Calculated properties

When aqueous OH⁻ attack on the Si-H bond of Si(SiH<sub>3</sub>)(OH)<sub>2</sub>-H, a cluster model of silicon, in the presence of N(CH<sub>3</sub>)<sub>4</sub>⁺ (associative mechanism, 3 additional explicit waters, preformed etchant complex at 1 mol/L) is calculated with ωB97M-V/SMD//B3LYP-D4 (remark: this method missed its lab check; no saddle was found, so a constrained structure stands in for it), the relative electronic energy of TS1 (Si–O bond forming, separated reactants = 0) is -50.6 kJ/mol.
We ran ωB97M-V/SMD//B3LYP-D4 on the aqueous cleavage of the Si-H bond of Si-H on the dimer of a nine-atom cage cut from Si(100) and capped with H (a cluster model of silicon) by HF2⁻ with NH4⁺ (associative mechanism, 3 additional explicit waters, preformed etchant complex at 1 mol/L) (remark: this method missed its lab check; the vibrations don't confirm a saddle) and found that its E<sub>el</sub>(TS1) − E<sub>el</sub>(separated reactants) for Si–F bond formation with 2 H transfers is 24.6 kJ/mol.
When the aqueous cleavage of the B-O bond of BF2-OSi(OH)3 (a cluster model of borosilicate glass) by HO2⁻ (keeping its O-O bond) (3 additional explicit H₂O, etchant at 1 mol L⁻¹, associative reaction path) is calculated with ωB97M-V/SMD//B3LYP-D4 (remark: this method missed its lab check; no saddle was found, so a constrained structure stands in for it), the E<sub>el</sub>(TS1) − E<sub>el</sub>(separated reactants) for B–O bond formation with 2 H transfers is -83.2 kJ/mol and the TS3 electronic energy (B-O bond breaks, vs. free reactants) is -67.2 kJ/mol.
We ran ωB97M-V/SMD//B3LYP-D4 on the aqueous cleavage of the Si-O bond of SiF3-OSi(OH)3 (a cluster model of SiO2) by OH⁻ (4 further explicit waters, etchant at 1 mol/L, associative path) (remark: this method missed its lab check; the vibrations don't confirm a saddle) and found that its relative electronic energy of TS1 (Si–O bond forming, separated reactants = 0) is -97.0 kJ/mol.